DFT results

Q: What does PBEsol give for NaLaHfZrO6 (Cm, monoclinic)?
A: The volume is 13.2 Å³/atom.

Q: What does AM05 give for SnGe4C (Cm, monoclinic)?
A: The volume is 21.2 Å³/atom.

Task: estimate the PET-MAD-S 1.6 (machine-learned potential) result for Pb3Se2Te (P2_1/m, monoclinic).
Answer: volume 31.4 Å³/atom

Q: What does rigid-ion Morse (force field) give for Al4GeO8 (C2/m, monoclinic)?
A: The volume is 9.6 Å³/atom.